1. Gd2CoAl3 in P63/mmc, hexagonal: DFT (r2SCAN) computed band gap 0.00 eV
2. bismuth tellurobromide in P21/m, monoclinic: hybrid DFT (HSE06) computed band gap 1.53 eV; vs lab value: BiTeBr (P3m1): band gap 0.47 eV (295 K, indirect, absorption edge)
3. BaAgO2(NO3) in C2221, orthorhombic: hybrid DFT (HSE06) computed band gap 2.89 eV
4. Cs3Sc2Br9 in R-3m, rhombohedral: hybrid DFT (HSE06) computed band gap 4.15 eV
5. rubidium hexafluorosilicate in Fm-3m, cubic: r2SCAN0 computed band gap 10.99 eV
6. Mn4CuGe3O in P6322, hexagonal: DFT (r2SCAN) computed band gap 0.00 eV
7. ZrS4 in Cmmm, orthorhombic: hybrid DFT (HSE06) computed band gap 0.00 eV
8. scacchite (MnCl2) in R-3m: hybrid DFT (HSE06) computed band gap 5.10 eV